First-principles data

Ba₂Mg₂CuAg (Imma) by DFT-PBEsol → E_form -0.10 eV per atom
Ti₂MnIr₂CuGa₂ (P4̄m2) by DFT (LDA) (remark: doubtful: it includes the strain energy of another functional's geometry) → E_form -0.60 eV per atom
ordered Mg₀.₅Cd₀.₅Se (P4̄m2) by DFT (r2SCAN) → E_form -1.11 eV per atom
BaAu₂B₂ (I4/mmm) by MS2 (remark: doubtful: it includes the strain energy of another functional's geometry) → E_form 0.33 eV per atom
Y₄HfZrZn₆ (C2/m) by hybrid DFT (HSE06) → E_form -0.28 eV per atom
Ba2Pt2Zn (R-3m) by DFT (LDA) (remark: doubtful: it includes the strain energy of another functional's geometry) → E_form -0.48 eV per atom
Ga5P4Sb (I-4) by DFT (LDA) (remark: doubtful: it includes the strain energy of another functional's geometry) → E_form -0.34 eV per atom
Ga₂B₂P₃Sb (R3m) by DFT (r2SCAN) → E_form -0.16 eV per atom
Ni₃InAl₂ (P4/mmm) by DFT-PBEsol → E_form -0.49 eV per atom
La₂ZnSn (Pmm2) by hybrid DFT (HSE06) → E_form -0.62 eV per atom
Sr₃LaY₃O₉ (R3) by DFT-PBEsol → E_form -3.23 eV per atom
Ba₄Y₃BiO₁₀ (P1) by DFT-PBEsol → E_form -2.77 eV per atom
YTa₂Ge₂ (I4/mmm) by MACE-MPA-0 (machine-learned potential) → E_form -0.51 eV per atom
WCoCuAl (P4mm) by RPA@r²SCAN (remark: doubtful: it includes the strain energy of another functional's geometry) → E_form 0.10 eV per atom
Mg4Sc3Ag (Im-3m) by r²SCAN-L → E_form -0.03 eV per atom
C₃Si₇ (I4̄m2) by hybrid DFT (HSE06) → E_form 0.84 eV per atom